DFT results

Q: What does rev-vdW-DF2 give for CH3CO adsorbed on Mo(321)?
A: The sum of net atomic Bader charges over the adsorbate is -1.02 e, the adsorption-induced work function change at a coverage of one adsorbate per 1.11 nm² is -0.12 eV and the highest-frequency harmonic mode of the adsorbate is 3017 cm-1.

Task: estimate the rev-vdW-DF2 result for CH2C(CH)CH2 adsorbed on Si-terminated tetragonal WSi2(112).
Answer: sum of net atomic Bader charges over the adsorbate -1.75 e, adsorption-induced work function change at a coverage of one adsorbate per 1.24 nm² -0.35 eV and highest-frequency harmonic mode of the adsorbate 3068 cm-1